{"compound": "a-InGaZnO4 (low density, 4.75 g/cc)", "system": "In atom (bonded to 6 O; 3.72 Å from the defect) at interstitial H (charge -1; as a hydroxyl; nearest metals Zn at 2.4 Å, Zn at 2.4 Å, Zn at 2.5 Å, Zn at 2.5 Å and Ga at 2.6 Å)", "method": "r²SCAN", "remark": "not checked against measurements; a learned potential made the glass; it may ionize in a larger cell; metals trap two of the electrons, and in HSE06 such forms are almost never as stable as charge +1; without the cell's charged background, about 0.2 eV higher per unit of positive charge; with the core hole its sign may differ", "In 1s binding energy shift in the initial-state approximation, relative to the In mean in the pristine film [eV]": -0.16, "In 1s binding energy shift in the initial-state approximation, relative to the same atom without the defect [eV]": -0.19}